{"compound": "indium(III) molybdate", "space_group": "C2/c", "method": "r2SCAN", "bulk modulus [GPa]": 39}
{"compound": "RbGaPo2", "space_group": "I4/mcm", "method": "r2SCAN", "bulk modulus [GPa]": 17}
{"compound": "BaSc8As2Se8", "space_group": "P2/m", "method": "r2SCAN", "bulk modulus [GPa]": 64}
{"compound": "neodymium orthoarsenate", "space_group": "P2_1/c", "method": "r2SCAN", "bulk modulus [GPa]": 116}